Q: What does PBEsol give for PdNi$_{8}$ (I4/mmm)?
A: The B$_{0}$ is 224 GPa.

Q: What does r2SCAN give for InGaAl2N4 (I-4, no. 82) ((001) plane strained biaxially by -1.5%)?
A: The E$_{strain}$ is 4.426 meV per atom and the average in-plane stress (σ$_{xx}$ + σ$_{yy}$)/2 (tensile > 0) is -3.942 GPa.

Task: estimate the PET-OMat-S (machine-learned potential) result for ordered Ta$_{1.75}$Nb$_{0.25}$Pt (I4mm).
Answer: B$_{0}$ 205 GPa

Task: estimate the HSE06 result for stannite-type Cu$_{2}$ZnSiTe$_{4}$.
Answer: calculated band-gap energy 1.02 eV
Experiment gives it a band gap of 1.47 eV (tetragonal).

Q: What does HISS give for NbMo$_{2}$ (Cmmm) (on the lattice of WMo2)?
A: The calculated band-gap energy is 0.00 eV.

Q: What does LDA give for Ir$_{2}$Si (Fm$\bar{3}$m) (remark: without LO-TO splitting)?
A: The ω$_{max}$(Γ) is 394 cm⁻¹.

Task: estimate the PBEsol result for AgScS2 (P3m1).
Answer: cell volume per atom 20.1 A^3/atom

Task: estimate the PBEsol+SOC result for MgYPt$_{4}$ (F$\bar{4}$3m).
Answer: D(E) averaged from about 0.2 eV below to about 0.2 eV above E$_{F}$ 0.542 states/eV per atom

Task: estimate the r2SCAN result for CdZn$_{2}$Se$_{3}$ (Imm2) (at 1 GPa).
Answer: wavenumber of the lowest-lying optical phonon at the Brillouin zone centre (negative if imaginary) 49.76 cm⁻¹, mean electronic dielectric constant ε$_{∞}$ 6.469 and long-wavelength refractive index n$_{∞}$ averaged over polarisation directions 2.543

Q: What does PBEsol give for Ti$_{4}$WRu$_{3}$ (P4/mmm)?
A: The ΔE$_{f}$ is -0.56 eV atom⁻¹.

Task: estimate the r²SCAN+SOC result for Ti$_{2}$TaAlC$_{2}$ (P6$_{3}$mc).
Answer: ΔE$_{f}$ -0.88 eV atom⁻¹

Task: estimate the B1WC result for CuTlSe$_{2}$ (I$\bar{4}$2d) (remark: doubtful: the k-mesh, or the interpolation on it, may be too coarse).
Answer: calculated band-gap energy 0.31 eV